DFT results

1. bare (10-10) face of AlN, surface N atom (bonded to 3 Al, and to Al of the adsorbate; 0.1 Å above the adsorbate-free surface's top heavy atom) beside reacted AlMe2(OiPr) (split into C4H10AlO (on Al and N) and CH3 (on Al)), coverage 0.59 per nm²: r2SCAN on r2SCAN+rVV10 geometries (remark: other products may be lower) initial-state Bader charge of N (no core hole) -2.38 e, q_Bader(N) with the core hole (hole charge included) -1.77 e